- HfO2 (space group Pca21), oxygen–hafnium divacancy: hybrid DFT (HSE06) (remark: v_Hf–v_O(-6) may not be converged; v_Hf(-4) may not be converged; v_Hf can rearrange into a lower defect) binding energy (positive if they attract) (Fermi level at the conduction band's bottom) -0.47 eV
- rutile SnO2, O vacancy next to In at the Sn position: DFT (r2SCAN) binding energy (positive if they attract) (In_Sn(-1) + v_O(+2) → In_Sn–v_O(+1)) 1.24 eV